DFT results

Crystal; Symmetry; Theory; Remark; Result
iron metagermanate clinopyroxene; -; r2SCAN+U; -; "largest atomic magnetic moment 3.49 μ_B; μ0M 0.00 T; E(lowest non-FM order) − E(FM) -3 meV per magnetic atom"
lithium titanium oxide LiTiO2; #141; r²SCAN; -; "largest atomic magnetic moment 0.29 μ_B; μ0M 0.00 T; magnitude of the spin polarization at the Fermi level 0.00 %; E(lowest non-FM order) − E(FM) -5 meV per magnetic atom"
zinc vanadium oxide Zn2V4O9; #2; r2SCAN+U; -; "largest atomic magnetic moment 1.42 μ_B; μ0M 0.46 T; E(lowest non-FM order) − E(FM) 5 meV per magnetic atom"
NiSb2O4; P42/mbc; r2SCAN+U; -; "largest atomic magnetic moment 1.70 μ_B; μ0M 0.00 T; E(lowest non-FM order) − E(FM) -6 meV per magnetic atom"
Lu2Co3Ru; R-3m; r²SCAN; -; "largest atomic magnetic moment 1.68 μ_B; μ0M 0.58 T; magnitude of the spin polarization at the Fermi level 44 %"
CeHfF7; P21; r2SCAN+rVV10; the magnetic order is undecided; "largest atomic magnetic moment 0.94 μ_B; μ0M 0.08 T; E(lowest non-FM order) − E(FM) 0.0 meV per magnetic atom"
Ti-Fe compound TiFe5; #164; r²SCAN; -; "largest atomic magnetic moment 2.71 μ_B; μ0M 1.68 T; magnitude of the spin polarization at the Fermi level 47 %"
vanadium oxide V6O11; #2; r2SCAN+U; -; "largest atomic magnetic moment 1.40 μ_B; μ0M 0.542 T; E(lowest non-FM order) − E(FM) 5 meV per magnetic atom"
magnesium iron titanium oxide MgFeTi4O10; #38; HSE; -; "largest atomic magnetic moment 3.41 μ_B; μ0M 0.00 T; E(lowest non-FM order) − E(FM) -14 meV per magnetic atom"
SrAg2MnV2O8; C2/c; r2SCAN+U; the magnetic order is undecided; "largest atomic magnetic moment 4.16 μ_B; μ0M 0.31 T; E(lowest non-FM order) − E(FM) 0.0 meV per magnetic atom"
antiperovskite manganese nickel nitride; -; r²SCAN; -; "largest atomic magnetic moment 3.08 μ_B; μ0M 0.00 T; magnitude of the spin polarization at the Fermi level 0.00 %; E(lowest non-FM order) − E(FM) -42.7 meV per magnetic atom"
Sr6Y3Cu8FeO22; P2/m; r2SCAN+U; the magnetic order is undecided; "largest atomic magnetic moment 3.39 μ_B; μ0M 0.12 T; magnitude of the spin polarization at the Fermi level 100 %; E(lowest non-FM order) − E(FM) 0.4 meV per magnetic atom"